First-principles data

PET-OMat-S (machine-learned potential) gives TiMnCoSn in F-43m a longitudinal acoustic velocity (polycrystalline average) of 5.912 km/s, an aggregate shear-wave velocity V_S of 3.425 km/s and an elastic-constant Debye temperature T_D of 469.6 K. DFT (PBEsol) predicts that triclinic Hg4Mg2Se3S3 in P1 (remark: doubtful: it relaxed to a cell whose proportions differ from the given one's by over 8%) has a longitudinal acoustic velocity (polycrystalline average) of 3.428 km/s, an aggregate shear-wave velocity V_S of 1.553 km/s and an elastic-constant Debye temperature T_D of 175.9 K. DFT (PBEsol) gives monoclinic AgLi3SrBa3As4 in Cm a longitudinal acoustic velocity (polycrystalline average) of 4.084 km/s, an aggregate shear-wave velocity V_S of 2.470 km/s and an elastic-constant Debye temperature T_D of 275.7 K. DFT (PBEsol) gives CaAlGaTe4 in Ama2 a longitudinal acoustic velocity (polycrystalline average) of 3.220 km/s, an aggregate shear-wave velocity V_S of 1.835 km/s and an elastic-constant Debye temperature T_D of 194.8 K.